DFT results

- AlCsS2 (space group C2/c): diffusion Monte Carlo on cohesion (with LDA's fixed nodes, against r2SCAN) correction by diffusion Monte Carlo to the cohesive energy 0.04 eV per atom
- CaSbO2I (space group P21/m): diffusion Monte Carlo on cohesion (with LDA's fixed nodes, against r2SCAN+rVV10) correction by diffusion Monte Carlo to the cohesive energy -0.14 eV per atom
- NaTeF5 (space group Pbcm): diffusion Monte Carlo on cohesion (with LDA's fixed nodes, against r2SCAN+rVV10) correction by diffusion Monte Carlo to the cohesive energy -0.17 eV per atom
- BaLiBO3 (space group P21/c): diffusion Monte Carlo on cohesion (with LDA's fixed nodes, against r2SCAN) correction by diffusion Monte Carlo to the cohesive energy -0.07 eV per atom
- SrBe2N2 (space group I4/mcm): diffusion Monte Carlo on cohesion (with LDA's fixed nodes, against r2SCAN+rVV10) correction by diffusion Monte Carlo to the cohesive energy -0.28 eV per atom
- Sr3As4 (space group Fdd2): diffusion Monte Carlo on cohesion (with LDA's fixed nodes, against r2SCAN) correction by diffusion Monte Carlo to the cohesive energy -0.11 eV per atom
- BaSi2B2O8 (space group Pnma): diffusion Monte Carlo on cohesion (with LDA's fixed nodes, against r2SCAN) correction by diffusion Monte Carlo to the cohesive energy 0.02 eV per atom
- alpha-TeO2: diffusion Monte Carlo on cohesion (with LDA's fixed nodes, against r2SCAN) correction by diffusion Monte Carlo to the cohesive energy -0.18 eV per atom
- KHCO2 (space group Cmcm): diffusion Monte Carlo on cohesion (with LDA's fixed nodes, against r2SCAN) correction by diffusion Monte Carlo to the cohesive energy -0.03 eV per atom
- BeSiAsP (space group I212121): diffusion Monte Carlo on cohesion (with LDA's fixed nodes, against r2SCAN) correction by diffusion Monte Carlo to the cohesive energy -0.12 eV per atom
- Al3Ca3SbSi2O14 (space group P321): diffusion Monte Carlo on cohesion (with LDA's fixed nodes, against r2SCAN) correction by diffusion Monte Carlo to the cohesive energy 0.02 eV per atom
- Suzuki-type MgLi6Br8 (space group Fm-3m): diffusion Monte Carlo on cohesion (with LDA's fixed nodes, against r2SCAN) correction by diffusion Monte Carlo to the cohesive energy 0.09 eV per atom
- BaSi6ON8 (space group Imm2): diffusion Monte Carlo on cohesion (with LDA's fixed nodes, against r2SCAN) correction by diffusion Monte Carlo to the cohesive energy 0.07 eV per atom
- Be2Si2As3P (space group C2): diffusion Monte Carlo on cohesion (with LDA's fixed nodes, against r2SCAN) correction by diffusion Monte Carlo to the cohesive energy -0.08 eV per atom
- Ca5B4SeO14 (space group P4/mnc): diffusion Monte Carlo on cohesion (with LDA's fixed nodes, against r2SCAN) correction by diffusion Monte Carlo to the cohesive energy -0.06 eV per atom
- LiCa2C3H (space group P4/mbm): diffusion Monte Carlo on cohesion (with LDA's fixed nodes, against r2SCAN+rVV10) correction by diffusion Monte Carlo to the cohesive energy -0.24 eV per atom
- CaAl2Si2-type Mg2BaAs2: diffusion Monte Carlo on cohesion (with LDA's fixed nodes, against r2SCAN) correction by diffusion Monte Carlo to the cohesive energy -0.14 eV per atom
- N2H11SO8P (space group P21): diffusion Monte Carlo on cohesion (with LDA's fixed nodes, against r2SCAN+rVV10) correction by diffusion Monte Carlo to the cohesive energy -0.04 eV per atom
- Al8Na7KSi8O32 (space group P1): diffusion Monte Carlo on cohesion (with LDA's fixed nodes, against r2SCAN) correction by diffusion Monte Carlo to the cohesive energy 0.03 eV per atom
- Mg2KCs2F7 (space group I4/mmm): diffusion Monte Carlo on cohesion (with LDA's fixed nodes, against r2SCAN) correction by diffusion Monte Carlo to the cohesive energy 0.02 eV per atom
- AsTeSe2 (space group P1): diffusion Monte Carlo on cohesion (with LDA's fixed nodes, against r2SCAN) correction by diffusion Monte Carlo to the cohesive energy -0.02 eV per atom
- Cs2SiF6 (space group Fm-3m): diffusion Monte Carlo on cohesion (with LDA's fixed nodes, against r2SCAN) correction by diffusion Monte Carlo to the cohesive energy 0.06 eV per atom
- MgBa2C6O6N6 (space group R-3): diffusion Monte Carlo on cohesion (with LDA's fixed nodes, against r2SCAN) correction by diffusion Monte Carlo to the cohesive energy -0.08 eV per atom
- NaSi2N3 (space group Cmc21): diffusion Monte Carlo on cohesion (with LDA's fixed nodes, against r2SCAN) correction by diffusion Monte Carlo to the cohesive energy 0.04 eV per atom